COOH* dissociation into CO* and OH* on Ru(10-15) / rev-vdW-DF2 / r(C···O) of the scissile bond in the transition structure 1.62 Å / absolute value of the transition-state imaginary frequency, frozen slab 256 cm^-1 / net charge on the adsorbate at the saddle point (Bader partitioning) -0.48 e / ZPE(TS) − ZPE(reactant state) -0.08 eV